RPA@r2SCAN predicts that orthorhombic AlAg$_2$ in Cmmm, no. 65 has a ΔE$_f$ of -0.03 eV atom⁻¹. GAM gives NbNi2Al3 in P4/mmm a ΔE$_f$ of -0.56 eV atom⁻¹. DFT (LDA) gives Sn4CdSTe4 in R3m a ΔE$_f$ of -0.28 eV atom⁻¹. DFT-r2SCAN gives HfZr2AlC4 in Pmmm a ΔE$_f$ of -0.58 eV atom⁻¹.